crystal, space group, method, remark, ΔH_mix relative to Sc2InN3 (P4/mmm) and Y2InN3 (P4/mmm) [meV/atom]
Y7ScIn4N12, I4/mmm, HSEsol, doubtful: it includes the strain energy of another functional's geometry, 17.38
YSc7In4N12, I4mm, r2SCAN+rVV10, -, 15.58